YLuF6 (space group Fm-3m) was studied in PBEsol, where its GH equals 32.11 GPa, its Young's modulus E in the Hill approximation equals 85.10 GPa, its highest zone-center phonon frequency of the computed cell equals 599.4 cm^-1, its formation energy referenced to the Pm-3m phases of LuF3 and YF3 equals -0.401 meV atom⁻¹ and its VRH Poisson's ratio equals 0.325.
Within PET-MAD-S 1.6 (machine-learned potential), Cu2CdGeSTe3 (space group Cm) is found to have a GH of 21.63 GPa, a Young's modulus E in the Hill approximation of 57.26 GPa, a VRH Poisson's ratio of 0.324, a polycrystalline longitudinal sound velocity of 3.797 km s⁻¹, a transverse wave speed cT in a polycrystalline solid of 1.938 km s⁻¹ and a θD from elastic constants of 217.7 K.
Within PET-MAD-S 1.6 (machine-learned potential), Sc3Ru2Ga (space group P4/mmm) is found to have a GH of 60.23 GPa, a Young's modulus E in the Hill approximation of 153.5 GPa, an elastic stiffness coefficient c11 of 222.2 GPa, an elastic stiffness coefficient c12 of 54.46 GPa, an elastic stiffness coefficient c13 of 67.98 GPa and an elastic stiffness coefficient c33 of 193.5 GPa.
Mg6CdZnO8 (space group C2/m) was studied in PBEsol, where its GH equals 92.65 GPa, its Young's modulus E in the Hill approximation equals 232.3 GPa and its VRH Poisson's ratio equals 0.254.
Ag3Sn4 (space group C2/m) was studied in SevenNet-l3i5 (machine-learned potential), where its GH equals 5.42 GPa, its Young's modulus E in the Hill approximation equals 15.74 GPa, its VRH Poisson's ratio equals 0.452, its polycrystalline longitudinal sound velocity equals 2.815 km s⁻¹, its transverse wave speed cT in a polycrystalline solid equals 0.832 km s⁻¹ and its θD from elastic constants equals 97.61 K.
Hf2TiGe2 (space group C2/m) was studied in MACE-MPA-0 (machine-learned potential), where its GH equals 63.76 GPa, its Young's modulus E in the Hill approximation equals 165.4 GPa, its highest zone-center phonon frequency of the computed cell equals 294.9 cm^-1, its VRH Poisson's ratio equals 0.297, its polycrystalline longitudinal sound velocity equals 4.685 km s⁻¹ and its transverse wave speed cT in a polycrystalline solid equals 2.517 km s⁻¹.
Within SevenNet-0 (machine-learned potential), Co2Pt2Ni5 (space group C2/m) is found to have a GH of 67.60 GPa, a Young's modulus E in the Hill approximation of 185.9 GPa, a VRH Poisson's ratio of 0.375, a polycrystalline longitudinal sound velocity of 5.231 km s⁻¹, a transverse wave speed cT in a polycrystalline solid of 2.339 km s⁻¹ and a θD from elastic constants of 343.5 K.
Within PET-OMat-S (machine-learned potential), MgIrP (space group Pnma) is found to have a GH of 53.05 GPa, a Young's modulus E in the Hill approximation of 142.1 GPa, a VRH Poisson's ratio of 0.340, a polycrystalline longitudinal sound velocity of 4.901 km s⁻¹, a transverse wave speed cT in a polycrystalline solid of 2.416 km s⁻¹ and a θD from elastic constants of 326.9 K.
Within PET-MAD-S 1.6+D3(BJ) (machine-learned potential), Al3GaS4F4 (space group P3m1) is found to have a GH of 22.26 GPa, a Young's modulus E in the Hill approximation of 55.90 GPa, an elastic stiffness coefficient c11 of 102.7 GPa, an elastic stiffness coefficient c12 of 35.77 GPa, an elastic stiffness coefficient c13 of 17.97 GPa and an elastic stiffness coefficient c33 of 39.38 GPa.
Within PET-OMAD-S (machine-learned potential), ScMoO4F (space group C2/m) is found to have a GH of 9.68 GPa, a Young's modulus E in the Hill approximation of 26.04 GPa, a VRH Poisson's ratio of 0.345, a polycrystalline longitudinal sound velocity of 3.617 km s⁻¹, a transverse wave speed cT in a polycrystalline solid of 1.759 km s⁻¹ and a θD from elastic constants of 228.9 K.
MgCd2Hg2O5 (space group C2/m) was studied in MACE-MPA-0 (machine-learned potential), where its GH equals 30.89 GPa, its Young's modulus E in the Hill approximation equals 84.43 GPa, its highest zone-center phonon frequency of the computed cell equals 385.5 cm^-1, its VRH Poisson's ratio equals 0.366, its polycrystalline longitudinal sound velocity equals 4.061 km s⁻¹ and its transverse wave speed cT in a polycrystalline solid equals 1.864 km s⁻¹.
AlB2P2Sb (space group P3m1) was studied in r2SCAN, where its GH equals 80.34 GPa, its Young's modulus E in the Hill approximation equals 193.1 GPa, its VRH Poisson's ratio equals 0.202, its polycrystalline longitudinal sound velocity equals 7.500 km s⁻¹, its transverse wave speed cT in a polycrystalline solid equals 4.584 km s⁻¹ and its θD from elastic constants equals 588.2 K.
Within MACE-MPA-0 (machine-learned potential), K2O6ICl (space group Pm) is found to have a GH of 7.97 GPa, a Young's modulus E in the Hill approximation of 20.46 GPa, a highest zone-center phonon frequency of the computed cell of 902.0 cm^-1, a VRH Poisson's ratio of 0.283, a polycrystalline longitudinal sound velocity of 3.095 km s⁻¹ and a transverse wave speed cT in a polycrystalline solid of 1.703 km s⁻¹.
gold(III) phosphate (space group C2/c) was studied in r2SCAN, where its GH equals 18.63 GPa, its Young's modulus E in the Hill approximation equals 47.06 GPa, its VRH Poisson's ratio equals 0.263, its polycrystalline longitudinal sound velocity equals 3.181 km s⁻¹, its transverse wave speed cT in a polycrystalline solid equals 1.803 km s⁻¹ and its θD from elastic constants equals 247.1 K.
BaZn2Bi2 (space group P-3m1) was studied in PET-OMat-S (machine-learned potential), where its GH equals 10.65 GPa, its Young's modulus E in the Hill approximation equals 28.78 GPa, its elastic stiffness coefficient c11 equals 56.37 GPa, its elastic stiffness coefficient c12 equals 16.41 GPa, its elastic stiffness coefficient c13 equals 24.53 GPa and its elastic stiffness coefficient c33 equals 47.06 GPa.
Ca2RuAlO6 (space group Fm-3m) was studied in MACE-MPA-0 (machine-learned potential) (remark: not the ground state), where its GH equals 76.06 GPa, its Young's modulus E in the Hill approximation equals 198.0 GPa, its elastic stiffness coefficient c11 equals 276.5 GPa, its elastic stiffness coefficient c12 equals 111.3 GPa, its elastic stiffness coefficient c44 equals 71.97 GPa and its highest zone-center phonon frequency of the computed cell equals 811.7 cm^-1.